Calculated properties

When tetragonal Mn4V2GeSi (I4mm, no. 107) is calculated with r2SCAN+rVV10 (remark: doubtful: it includes the strain energy of another functional's geometry), the energy relative to the P4/mmm ordering with 100% unlike pairs is 105.5 meV atom⁻¹.